Simulation summary

formula & symmetry & theory & result \\
\hline
Fe2CrGe & F-43m & r2SCAN & bare Drude plasma energy 2.38 eV; lowest plasmon excitation energy 18.72 eV; solar absorptance α_s (opaque) 47 %; VLT (10 nm film) 24 %; average imaginary part of the interband relative permittivity (800–2500 nm) 27 \\
Y6HfS8 & Fm-3m & r2SCAN & absorptive part of the interband relative permittivity at 3 eV 1.1; absorptive part of the interband relative permittivity at 5 eV 2.8 \\